DFT results

Task: estimate the r²SCAN on HSE06 geometries result for the O–O complex (O_i–O_i) in bixbyite In2O3 (Ia-3) (q = +1, S = 1/2, approximately C1 symmetry).
Answer: net spin on all the In atoms 0.00 electrons and net spin on all the O atoms 1.00 electrons